Simulation summary

La$_4$PTe$_2$Se (P2/m, monoclinic) (in the La$_4$PTe$_2$S lattice) was studied in DFT (r2SCAN), where its incompressibility equals 72 GPa.

RbMgAs (P4/nmm, tetragonal) was studied in hybrid DFT (HSE06), where its density equals 3.549 g/cm^3, its average nearest-neighbor distance ⟨d$_{NN}$⟩ equals 3.001 Å, its length of lattice vector a equals 4.603 Å, its lattice constant c equals 8.158 Å and its average distance from the As site to its 4 nearest neighbors equals 2.724 Å.

FeCoAl$_4$O$_8$ (F$\bar{4}$3m, cubic) was studied in PBEsol+SOC (remark: not the ground state), where its theoretical bandgap energy equals 0.00 eV.

InGa2Y3N6 (Amm2) was studied in PET-OMat-S (machine-learned potential), where its formation enthalpy equals -0.78 eV per atom.

Within rVV10, C9H8BrNO2 (P-1) (at 8 GPa) is found to have a theoretical bandgap energy of 1.09 eV.

Ag$_2$AlInO$_4$ (P2/m, monoclinic) was studied in DFT-PBEsol (remark: doubtful), where its static dielectric constant ε$_0$ equals 10.2.

Within WC, Hg2SiGe2 (Cm) is found to have a theoretical bandgap energy of 0.00 eV.

VMoCu$_{14}$ (Imm2, orthorhombic) was studied in r2SCAN+rVV10, where its magnetization M equals 0.16 Bohr magnetons per atom.

Within MVS, CoPd$_2$Zn (P4mm, tetragonal) is found to have a magnetization M of 0.49 Bohr magnetons per atom.

C$_2$Cl$_4$N$_3$P (Cmcm, orthorhombic) (under an applied pressure of 2 GPa) was studied in evGW0@r2SCAN, where its theoretical bandgap energy equals 6.27 eV.

Within hybrid DFT (HSE06), LiAg$_3$HfTe$_4$ (P$\bar{4}$3m, cubic) is found to have a theoretical smallest direct gap of 2.853 eV and a hole eff. mass (directional harmonic avg.) of 0.469 m0.

Within HSEsol, WMo$_2$Ni (R$\bar{3}$m, rhombohedral) (in the NbMo$_2$Ni lattice) is found to have an electronic density of states near the Fermi level (within about 0.2 eV) of 0.672 states/eV per atom and a mean magnitude of the group velocity on the Fermi surface of 5.351 10⁵ m/s.

MgCrCl6 (R-3) was studied in OFR2 (remark: doubtful: it includes the strain energy of another functional's geometry), where its formation enthalpy equals -1.33 eV per atom.

Within DFT (LDA), C$_{16}$H$_{30}$Si$_2$ (P$\bar{1}$, triclinic) (under an applied pressure of 0.5 GPa) is found to have a hole eff. mass (directional harmonic avg.) of 3.042 m0.

Within DFT (r2SCAN), AuIn$_2$BiSe$_2$ (I$\bar{4}$m2, tetragonal) is found to have a volume of 31.1 A^3/atom.

Within rev-vdW-DF2, FeS$_6$F$_2$ (P$\bar{1}$, triclinic) (alternating spin-up and spin-down (100) planes) is found to have a magnetization M of 0.00 Bohr magnetons per atom.